V3Co2B4 (space group Immm) was studied in r²SCAN, where its bulk modulus equals 267 GPa.

Co15 Cu1 Pb1 S32 Zn7 (space group R3m) was studied in r²SCAN, where its bulk modulus equals 112 GPa.

PdZrO4 (space group Cmmm) was studied in r²SCAN, where its bulk modulus equals 218 GPa.

Within r²SCAN, Ac1 O4 W1 (space group Cmcm) is found to have a bulk modulus of 131 GPa.